When Pb2HfSnO6 [P4/mmm, No. 123] is calculated with DFT (PBE), the lattice constant a is 4.152 Å, the lattice constant c is 8.228 Å, the density is 9.456 g/cm³ and the mean distance to the nearest neighbour is 2.233 Å.
We ran DFT (PBEsol) on Hf2ZrTiO8 [Cm] (-1.5% uniaxial strain along [001]) and found that its computed band gap is 3.02 eV.
When TaWB2 [R-3m] (on the lattice of TaWC2) is calculated with DFT (PBEsol), the computed band gap is 0.00 eV.
When NaLiS2 [P-6m2, No. 187] is calculated with DFT (PBE), the hole mass (harmonic mean over directions) is 1.487 m_e.
We ran rigid-ion Morse (force field) on Sn2GeSiO8 [I-4, No. 82] and found that its lowest optical phonon at the zone centre (negative if imaginary) is 44.90 cm⁻¹.
When Fe2CoNi [R-3m] is calculated with DFT (PBEsol), the density of states within about 0.2 eV of the Fermi level is 1.312 states/eV per atom, the mean Fermi velocity is 2.348 10⁵ m/s and the largest spin moment on one atom is 2.314 μB.
We ran DFT-LDA on Bi2SbTe3 [P-3m1, No. 164] (-2.4% biaxial strain in the (0001) plane, other dimensions held) and found that its density of states within about 0.2 eV of the Fermi level is 0.617 states/eV per atom.
When Hf3ZrO8 [P-4m2, No. 115] (+2% biaxial strain in the (100) plane) is calculated with DFT (PBE), the volume is 11.6 Å³ per atom.
When Ga4TeSe3 [P3m1] (-0.5% biaxial strain in the (0001) plane) is calculated with PET-OMat-S+D3(BJ) (machine-learned potential), the volume is 25.6 Å³ per atom.
We ran DFT (r2SCAN) on Cs2Se (cesium selenide) [P6_3/mmc, No. 194] (at 2 GPa) and found that its computed smallest direct gap is 2.742 eV.
When Mo2Nb2CN3 [I4/mmm] (at 10 GPa) is calculated with DFT (PBEsol), the volume is 10.0 Å³ per atom.
We ran DFT (PBE) on Mn2Fe2Hg9 [I-43m, No. 217] and found that its largest spin moment on one atom is 3.380 μB.